DFT results

Sr₂PdNiAs₄ (Pm) by r²SCAN-L → density of states within about 0.4 eV of the Fermi level 0.409 states/eV per atom